First-principles data

[r2SCAN+rVV10] tetragonal PGaO2S [P4mm]: orientationally averaged effective hole mass (harmonic average) = 0.533 m0
[BLYP] rock-salt BaTe, external pressure of 1 GPa: orientationally averaged effective hole mass (harmonic average) = 0.370 m0
[MS0] Sc2GaAlN4 [C2/m]: orientationally averaged effective hole mass (harmonic average) = 0.627 m0
[HSE06+D3(BJ)] monoclinic Sn2TeSe5S [Cm]: orientationally averaged effective hole mass (harmonic average) = 0.431 m0, VRH shear modulus G = 20.85 GPa, Hill Young's modulus E_H = 52.81 GPa, frequency of the highest optical mode at Γ in the computed cell = 293.4 cm⁻¹, energy of mixing ΔE_mix (reference states: Sn2TeS6 and Sn2TeSe6, both in space group P-31m) = 1.816 meV/atom, Poisson's ratio (Voigt–Reuss–Hill average) = 0.267
[LDA] monoclinic LaHTeSe [Pm] (remark: doubtful): orientationally averaged effective hole mass (harmonic average) = 0.543 m0
[r²SCAN] orthorhombic CdZnHg2STe3 [Amm2] (remark: doubtful: the gap is so narrow that the bands may be inverted): orientationally averaged effective hole mass (harmonic average) = 0.076 m0
[HSE06] tetragonal LiGaS2 [I-42d]: orientationally averaged effective hole mass (harmonic average) = 0.603 m0, frequency of the highest optical mode at Γ in the computed cell = 376.6 cm⁻¹
[GLLB-SC] trigonal Pb3SSeTe [P3m1] (remark: doubtful): orientationally averaged effective hole mass (harmonic average) = 0.136 m0
[r²SCAN] monoclinic Ba2ICl3 [Cm]: orientationally averaged effective hole mass (harmonic average) = 1.651 m0
[r²SCAN] Bi2O2ClI [P4mm] (remark: doubtful): orientationally averaged effective hole mass (harmonic average) = 0.678 m0
[r²SCAN] tetragonal Na5F4Br [I4/m] (remark: doubtful): orientationally averaged effective hole mass (harmonic average) = 5.311 m0
[PBEsol] cubic Sc2GeSe4 [Fd-3m]: orientationally averaged effective hole mass (harmonic average) = 0.331 m0, VRH shear modulus G = 10.15 GPa, Hill Young's modulus E_H = 28.69 GPa, elastic stiffness c11 = 68.40 GPa, elastic stiffness c12 = 48.23 GPa